DFT results

Calculations on the indium nitride InN [F-43m, #216] (+1.6% biaxial strain in the (001) plane) with GFN1-xTB (tight binding) yield an energy relative to the unstrained cell of 2.908 meV/atom and a mean in-plane stress, positive in tension of 1.643 GPa.
With rVV10, we obtain for the cadmium mercury oxide CdHg<sub>3</sub>O<sub>4</sub> [Pm, #6] (-2% biaxial strain in the (010) plane) an energy relative to the unstrained cell of 6.015 meV/atom and a mean in-plane stress, positive in tension of -3.169 GPa.
Calculations on ZrMnCoGe [F-43m] (+3% biaxial strain in the (001) plane) with DFT-LDA yield an energy relative to the unstrained cell of 26.47 meV/atom and a mean in-plane stress, positive in tension of 10.59 GPa.
Calculations on L12 TiPd<sub>3</sub> (+0.75% biaxial strain in the (111) plane) with SevenNet-l3i5 (machine-learned potential) yield an energy relative to the unstrained cell of 1.378 meV/atom and a mean in-plane stress, positive in tension of 1.902 GPa.
With GGA-PBEsol, we obtain for wurtzite MgTe (+1.5% biaxial strain in the (0001) plane) an energy relative to the unstrained cell of 2.663 meV/atom and a mean in-plane stress, positive in tension of 0.854 GPa.
With GGA-PBEsol, we obtain for the potassium gallium selenide KGaSe<sub>2</sub> [C2/c, #15] (+0.8% biaxial strain in the (001) plane) an energy relative to the unstrained cell of 0.304 meV/atom and a mean in-plane stress, positive in tension of 0.202 GPa.
With DFT-LDA, we obtain for the indium gallium zinc oxide InGaZnO<sub>4</sub> [R3m, #160] (+1.5% uniaxial strain along [1-100], other dimensions held) an energy relative to the unstrained cell of 2.090 meV/atom and a uniaxial stress, positive in tension of 3.840 GPa.
Calculations on the lead aluminum tantalum oxide Pb<sub>2</sub>AlTaO<sub>6</sub> [Fm-3m, #225] (-1% biaxial strain in the (001) plane) with SevenNet-l3i5 (machine-learned potential) yield an energy relative to the unstrained cell of 2.083 meV/atom and a mean in-plane stress, positive in tension of -2.729 GPa.
Calculations on the zirconium titanium platinum silicide ZrTiPt<sub>2</sub>Si<sub>2</sub> [P-4m2, #115] (-3% biaxial strain in the (001) plane) with GGA-PBEsol yield an energy relative to the unstrained cell of 23.04 meV/atom and a mean in-plane stress, positive in tension of -6.947 GPa.
Calculations on ilmenite-type ZnGeO<sub>3</sub> [R-3, #148] (-2.4% biaxial strain in the (0001) plane) with rigid-ion Morse (force field) yield an energy relative to the unstrained cell of 17.92 meV/atom and a mean in-plane stress, positive in tension of -12.72 GPa.
Calculations on Sc2HfN [Immm] (-2.4% biaxial strain in the (001) plane) with PET-OMat-S (machine-learned potential) yield an energy relative to the unstrained cell of 18.69 meV/atom and a mean in-plane stress, positive in tension of -7.178 GPa.
With CHGNet 0.3.0+D3(BJ) (machine-learned potential), we obtain for 2H-SnS2 [P-3m1] (+1.6% biaxial strain in the (10-10) plane) an energy relative to the unstrained cell of 1.809 meV/atom and a mean in-plane stress, positive in tension of 0.750 GPa.